First-principles data

Crystal; Space group; Case; Theory; Result
AuAlSi2; Pm; -; r²SCAN; volume 19.0 Å³/atom
AgInF4; R-3m; -; r²SCAN; calculated band gap 1.33 eV
InSn2Sb; Pmmn; (011) surface; r2SCAN+rVV10; work function 4.32 eV
Ga2Sn2O5; C2/c; -; r2SCAN+rVV10; calculated band gap 2.76 eV